DFT results

crystal; space group; case; method; remark; result
Ru; Fm-3m; in biaxial tension in (110), equal strains in the plane, free along its normal; r2SCAN; past the first instability in r2SCAN; "in-plane normal stress (along [001], at the highest stress, positive in tension) 40.8 GPa; in-plane normal stress (perpendicular to [001] in the plane, at the highest stress, positive in tension) 49.5 GPa; shortest Ru-Ru distance (among the unstrained crystal's neighbours, at the highest stress) 2.5 Å; longest Ru-Ru distance (among the unstrained crystal's neighbours, at the highest stress) 3.05 Å"
NbAl3; I4/mmm; D022 structure, in biaxial tension in (100), equal strains in the plane, free along its normal; r2SCAN; past the first instability in r2SCAN; "in-plane normal stress (along [010], at the highest stress, positive in tension) 15.8 GPa; in-plane normal stress (perpendicular to [010] in the plane, at the highest stress, positive in tension) 19.7 GPa; shortest Nb-Al distance (among the unstrained crystal's neighbours, at the highest stress) 2.77 Å; longest Nb-Al distance (among the unstrained crystal's neighbours, at the highest stress) 3.24 Å; shortest Al-Al distance (among the unstrained crystal's neighbours, at the highest stress) 2.77 Å; longest Al-Al distance (among the unstrained crystal's neighbours, at the highest stress) 3.14 Å"